Crystal & Space group & System & Functional & Result \\
\hline
Ti2MoIn & Fm-3m & spin-orbit: if heavy & r2SCAN & r2SCAN electron-phonon resistivity at 300 K in the lowest-resistivity direction, including any SOC correction 29.65 μΩ·cm; resistivity anisotropy ρ$_{max}$/ρ$_{min}$ (r2SCAN, with any spin-orbit correction) 1.00; ρ$_{ph}$(77 K) from Ziman's formula (r2SCAN, with any SOC correction) 3.96 μΩ·cm; d ln ρ$_e$-ph/dT at T = 300 K (r2SCAN, SOC-corrected where applicable) 0.375 % per K; τ$_{Drude}$(300 K) 14.1 fs; ħω_p (r²SCAN) 3.42 eV \\
cubic MgTi$_3$N$_4$ & Pm$\bar{3}$m, cubic & spin-orbit: if heavy & r2SCAN & r2SCAN electron-phonon resistivity at 300 K in the lowest-resistivity direction, including any SOC correction 20.44 μΩ·cm; resistivity anisotropy ρ$_{max}$/ρ$_{min}$ (r2SCAN, with any spin-orbit correction) 1.00; ρ$_{ph}$(77 K) from Ziman's formula (r2SCAN, with any SOC correction) 1.19 μΩ·cm; temperature coefficient of the phonon-limited resistivity at 300 K 0.462 % per K; Drude relaxation time at 300 K (r2SCAN, with any spin-orbit correction) 7.6 fs; plasma frequency (r2SCAN, with any SOC correction) 5.62 eV \\
orthorhombic LaPd$_2$ & Cmcm, orthorhombic & - & r2SCAN & r2SCAN electron-phonon resistivity at 300 K in the lowest-resistivity direction, including any SOC correction 19.53 μΩ·cm \\
orthorhombic Ca$_3$ZnGe$_3$ & Imm2, orthorhombic & spin-orbit: if heavy & r2SCAN & r2SCAN electron-phonon resistivity at 300 K in the lowest-resistivity direction, including any SOC correction 41.12 μΩ·cm; resistivity anisotropy ρ$_{max}$/ρ$_{min}$ (r2SCAN, with any spin-orbit correction) 7.07; ρ$_{ph}$(77 K) from Ziman's formula (r2SCAN, with any SOC correction) 11.63 μΩ·cm; d ln ρ$_e$-ph/dT at T = 300 K (r2SCAN, SOC-corrected where applicable) 0.355 % per K; Drude relaxation time at 300 K (r2SCAN, with any spin-orbit correction) 11.0 fs; plasma frequency (r2SCAN, with any SOC correction) 2.59 eV \\
cubic Pd$_{16}$S$_7$ & I$\bar{4}$3m, cubic & - & r2SCAN & r2SCAN electron-phonon resistivity at 300 K in the lowest-resistivity direction, including any SOC correction 187.29 μΩ·cm \\
Zr4CuO2 & Cmcm & - & r2SCAN & r2SCAN electron-phonon resistivity at 300 K in the lowest-resistivity direction, including any SOC correction 40.51 μΩ·cm \\
orthorhombic TiVP & Pnma, orthorhombic & - & r2SCAN & r2SCAN electron-phonon resistivity at 300 K in the lowest-resistivity direction, including any SOC correction 30.33 μΩ·cm \\
tetragonal NbNi$_2$Al$_5$ & I4/mmm, tetragonal & - & r2SCAN & r2SCAN electron-phonon resistivity at 300 K in the lowest-resistivity direction, including any SOC correction 13.53 μΩ·cm \\
TiV2C2 & Immm & - & r2SCAN & r2SCAN electron-phonon resistivity at 300 K in the lowest-resistivity direction, including any SOC correction 12.58 μΩ·cm \\
tetragonal Ni$_2$N & P4/mmm, tetragonal & - & r2SCAN & r2SCAN electron-phonon resistivity at 300 K in the lowest-resistivity direction, including any SOC correction 22.68 μΩ·cm \\
tetragonal Sc$_5$N$_4$ & I4/m, tetragonal & spin-orbit: if heavy & r2SCAN & r2SCAN electron-phonon resistivity at 300 K in the lowest-resistivity direction, including any SOC correction 21.54 μΩ·cm; resistivity anisotropy ρ$_{max}$/ρ$_{min}$ (r2SCAN, with any spin-orbit correction) 1.04; ρ$_{ph}$(77 K) from Ziman's formula (r2SCAN, with any SOC correction) 0.70 μΩ·cm; d ln ρ$_e$-ph/dT at T = 300 K (r2SCAN, SOC-corrected where applicable) 0.511 % per K; Drude relaxation time at 300 K (r2SCAN, with any spin-orbit correction) 25.1 fs; plasma frequency (r2SCAN, with any SOC correction) 2.97 eV \\
hexagonal Ti$_4$SiC$_2$ & P6$_3$/mmc, hexagonal & spin-orbit: if heavy & r2SCAN & r2SCAN electron-phonon resistivity at 300 K in the lowest-resistivity direction, including any SOC correction 27.94 μΩ·cm; resistivity anisotropy ρ$_{max}$/ρ$_{min}$ (r2SCAN, with any spin-orbit correction) 3.75; ρ$_{ph}$(77 K) from Ziman's formula (r2SCAN, with any SOC correction) 3.64 μΩ·cm; d ln ρ$_e$-ph/dT at T = 300 K (r2SCAN, SOC-corrected where applicable) 0.418 % per K; Drude relaxation time at 300 K (r2SCAN, with any spin-orbit correction) 12.0 fs; plasma frequency (r2SCAN, with any SOC correction) 3.33 eV \\